{"formula": "Y-Ga-Sn compound Y2GaSn", "sg": "#38", "xc": "DFT (r2SCAN)", "Y 4d orbital occupancy per atom": 2.0, "DOS-weighted average of E − EF over occupied Y 4d states [eV]": -1.71, "Ga 4s orbital occupancy per atom": 1.2, "DOS-weighted average of E − EF over occupied Ga 4s states [eV]": -6.19, "Ga 4p orbital occupancy per atom": 2.4, "DOS-weighted average of E − EF over occupied Ga 4p states [eV]": -2.04}
{"formula": "Sr-In-Ga compound Sr2InGa2", "sg": "#12", "xc": "DFT (r2SCAN)", "Ga 4p orbital occupancy per atom": 2.7, "DOS-weighted average of E − EF over occupied Ga 4p states [eV]": -1.70}
{"formula": "thallium aluminum tin telluride (TlAlSnTe3)", "sg": "#63", "xc": "r2SCAN+rVV10", "Tl 6s orbital occupancy per atom": 1.9, "band center ε_6s − E_VBM of occupied Tl states [eV]": -5.62, "Tl 6p orbital occupancy per atom": 1.1, "Al 3p orbital occupancy per atom": 1.8, "Sn 5s orbital occupancy per atom": 1.9, "band center ε_5s − E_VBM of occupied Sn states [eV]": -6.17}
{"formula": "MgNiCu2", "sg": "P4/mmm", "xc": "DFT (r2SCAN)", "Ni 3d orbital occupancy per atom": 9.1, "DOS-weighted average of E − EF over occupied Ni 3d states [eV]": -1.53, "Cu 3d orbital occupancy per atom": 9.8, "DOS-weighted average of E − EF over occupied Cu 3d states [eV]": -3.22}
{"formula": "ScRu", "sg": "Imma", "xc": "DFT (r2SCAN)", "Sc 3d orbital occupancy per atom": 1.8, "DOS-weighted average of E − EF over occupied Sc 3d states [eV]": -2.31, "Ru 4d orbital occupancy per atom": 7.5, "DOS-weighted average of E − EF over occupied Ru 4d states [eV]": -2.50}
{"formula": "Sr-In-Ga compound SrIn2Ga2", "sg": "#139", "xc": "DFT (r2SCAN)", "Ga 4p orbital occupancy per atom": 2.5, "DOS-weighted average of E − EF over occupied Ga 4p states [eV]": -3.16}
{"formula": "Co-Pt compound CoPt3", "sg": "#12", "xc": "DFT (r2SCAN)", "Co 3d orbital occupancy per atom": 7.6, "DOS-weighted average of E − EF over occupied Co 3d states [eV]": -2.62, "Pt 5d orbital occupancy per atom": 9.0, "DOS-weighted average of E − EF over occupied Pt 5d states [eV]": -3.58}
{"formula": "2H-AuAlO2", "sg": "P63/mmc", "xc": "DFT (r2SCAN)", "Au 5d orbital occupancy per atom": 9.6, "band center ε_5d − E_VBM of occupied Au states [eV]": -3.66, "Al 3p orbital occupancy per atom": 0.7, "band center ε_3p − E_VBM of occupied Al states [eV]": -6.20, "O 2p orbital occupancy per atom": 5.1, "band center ε_2p − E_VBM of occupied O states [eV]": -5.32}